Calculated properties

| Crystal | Space group | System | experimental value | Theory | Remark | Result |
|---|---|---|---|---|---|---|
| Cu2HgSe2SiTe2 | C2, no. 5 | missing tellurium atom | - | DFT-HSE06 | - | acceptor ionization energy (0/−) 0.66 eV; (0/−) defect level below the bottom of the conduction band 0.18 eV |
| ilmenite MgO3Sn | - | missing magnesium atom | - | DFT-HSE06 | further charges may be stable | (4+/2+) defect level above the top of the valence band 0.33 eV; (4+/2+) defect level below the bottom of the conduction band 4.18 eV; (2+/0) defect level above the top of the valence band 0.96 eV; (2+/0) defect level below the bottom of the conduction band 3.55 eV; acceptor ionization energy (0/−) 1.48 eV; (0/−) defect level below the bottom of the conduction band 3.03 eV |
| Br6CuRbTl | P1, no. 1 | - | - | r2SCAN+rVV10 shifted to the HSE06 gap | - | direct optical absorption coefficient α at λ = 589 nm 4.0 per μm |
| foordite (Nb2O6Sn) | - | native tin interstitial, Δμ at the growth limit of lowest defect ΔHf | - | r2SCAN with HSE06 band edges | further charges may be stable | ΔHf (EF = E_VBM + Eg/2) 1.20 eV |
| bixbyite In2O3 | Ia-3, no. 206 | - | band gap 2.8 eV (cubic, direct) | MS2 | - | calculated band-gap energy 1.26 eV |
| Lu2Ru0.75Sn1.25O7 | Fd-3m, no. 227 | random alloy | - | DFT-HSE06 | - | calculated band-gap energy 2.30 eV |
| AgBa2O6Sb | I4/m, no. 87 | holes | - | HSE06 + spin-orbit coupling | - | maximum PF/τ at 300 K 24 ×10¹⁰ W/(m K² s); maximum PF/τ at 600 K 38 ×10¹⁰ W/(m K² s); maximum PF/τ at 900 K 39 ×10¹⁰ W/(m K² s) |
| AuBaPuTe3 | Cmcm, no. 63 | - | - | r2SCAN+rVV10 | - | electric field gradient (EFG) Vzz at gold nuclei -6.20 ×10²¹ V/m²; asymmetry parameter of the electric field gradient at Au 0.78 |
| Br6NaOsTl | P-31c, no. 163 | - | - | r2SCAN+rVV10 | - | average QTAIM atomic volume of Na 9.5 Å^3; average QTAIM atomic volume of Tl 31.5 Å^3; average QTAIM atomic volume of Os 15.6 Å^3; average QTAIM atomic volume of Br 37.4 Å^3 |
| Ba5Nb2O11 | C2/c, no. 15 | electrons | - | r2SCAN + spin-orbit coupling | - | thermopower at 600 K for a doping level of 1e+18 cm⁻³ -681 uV/K; thermopower at 600 K for a doping level of 1e+19 cm⁻³ -483 uV/K; thermopower at 600 K for a doping level of 1e+20 cm⁻³ -286 uV/K; thermopower at 600 K for a doping level of 1e+21 cm⁻³ -109 uV/K |
| Cu2HgS3SeSi | Cm, no. 8 | - | - | DFT-r2SCAN | - | Si a-axis RMS displacement at 298 K 0.086 Å; b-axis RMS displacement of Si at 298 K 0.087 Å; root mean square atomic displacement (Si, ∥ c, 298 K) 0.086 Å; Se a-axis RMS displacement at 298 K 0.094 Å; b-axis RMS displacement of Se at 298 K 0.103 Å; root mean square atomic displacement (Se, ∥ c, 298 K) 0.106 Å |
| SiTeZr | P4/nmm, no. 129 | - | - | HSE06 + spin-orbit coupling | - | thermopower S (undoped, T = 900 K) -9 uV/K |
| BaMnSe2 | P21/c, no. 14 | - | - | r2SCAN + spin-orbit coupling | - | Mn orbital moment for magnetization along [1 0 0.94] 0.017 Bohr magnetons; Mn orbital moment for magnetization along [−0.93 0 1] 0.015 Bohr magnetons |
| orthorhombic BiO4V | - | vanadium antisite on the bismuth site, Δμ at the growth limit of lowest defect ΔHf | - | r2SCAN with HSE06 band edges | further charges may be stable | ΔHf (EF = E_VBM + Eg/2) 1.21 eV |
| BiMgPSr2 | Cmc21, no. 36 | - | - | r2SCAN + spin-orbit coupling | The undoped crystal's own electrons and holes change the coefficient by 10 μV/K or more up to 10¹⁸ per cm³ at 900 K, and the second set's often at heavier doping and lower temperature too. Those values hang on the gap, and on giving electrons and holes the same relaxation time. r2SCAN usually makes a gap too narrow. HSE06 gives these bands a gap of 0.95 eV | Seebeck coefficient along c at zero doping and T = 900 K 5 uV/K |
| La3AlO | Cmcm | - | - | r2SCAN+rVV10 | - | O quadrupolar coupling magnitude 0.279 MHz; highest nuclear quadrupole resonance frequency of oxygen 0.082 MHz |
| ilmenite LiNbO3 | - | tungsten incorporated on the niobium sublattice | - | r2SCAN with HSE06 band edges | further charges may be stable | zero-phonon line for hole capture in charge state -1 4.42 eV; reorganisation energy λ for hole capture by a centre of charge -1 1.39 eV; mean phonon energy Eph for capture of a hole by the -1 charge state 58 meV; vertical emission energy for radiative hole capture by the -1 state 3.03 eV; free-to-bound emission linewidth at 300 K (hole capture in charge state -1) 0.74 eV |
| NiSi2(111)/Si(111) interface (type A) with interstitial Cl | - | incorporated dose: 1.95x10^14 at/cm2 | - | DFT-HSE06 | another sort of site lies lower; an idealized interface; the same calculation in r2SCAN failed its lab check | energy of the interstitial configuration in the interior of silicon, measured from the primary interface site 0.64 eV; E_rel of the interface interstitial vs. the main interface site 0.00 eV; energy difference ΔE for Si-site substitution in the first NiSi2 atomic layer, measured from the main interface site -0.70 eV; energy of an interstitial in NiSi2 away from the interface, relative to the main interface site 3.10 eV |
| CoCu5Pt4 | P-1, no. 2 | - | - | r2SCAN + spin-orbit coupling | - | magnetocrystalline anisotropy constant 0.37 MJ/m³; magnetocrystalline anisotropy energy 0.30 meV per magnetic atom; μ₀H_K 3.8 T; κ (magnetic hardness) 2.78; BH_max limit 12 kJ/m³ |
| scheelite-type ScVO4 | I41/a | interstitial V | - | DD-RSH-CAM | further charges may be stable | (3+/+) defect level above the top of the valence band 2.32 eV; (3+/+) defect level below the bottom of the conduction band 2.59 eV |
| ZrGeTe | P4/nmm | - | - | r2SCAN + spin-orbit coupling | The undoped crystal's own electrons and holes change the coefficient by 10 μV/K or more up to 10²¹ per cm³ at 300 K, up to 10²¹ at 600 K and up to 10²¹ at 900 K, and the second set's often at heavier doping and lower temperature too. Those values, of which some even have their sign reversed, hang on the overlap, and on giving electrons and holes the same relaxation time. r2SCAN can close a real gap. HSE06 gives these bands no gap | thermopower S (undoped, T = 300 K) 0 uV/K; thermopower S (undoped, T = 600 K) -1 uV/K; thermopower S (undoped, T = 900 K) 1 uV/K |
| GeNa2O3 | Cmc21, no. 36 | - | - | DFT-r2SCAN | signs depend on the cell's orientation | NLO coefficient d33 0.03 pm/V |
| β-GeSe2 | P21/c, no. 14 | holes | - | DFT-HSE06 | - | maximum PF/τ at 900 K 11 ×10¹⁰ W/(m K² s) |
| Co2Ga2Mn2NiRh | P-4m2, no. 115 | - | - | r2SCAN + spin-orbit coupling | - | Mn orbital magnetic moment (spin quantization axis along c) 0.018 Bohr magnetons; Mn orbital moment for magnetization along the a axis 0.018 Bohr magnetons |